Simulation summary

Within r2SCAN+rVV10 shifted to the HSE06 gap, Na2In3GaBr6 (C2/m) is found to have a static refractive index n(0) of 2.22, an electronic dielectric constant of 4.95, a 589 nm refractive index of 2.44, a Δn(λ → ∞) of 0.046, a birefringence at a wavelength of 589 nm of 0.070 and an E_onset (direct absorption, α = 1/μm) of 2.28 eV.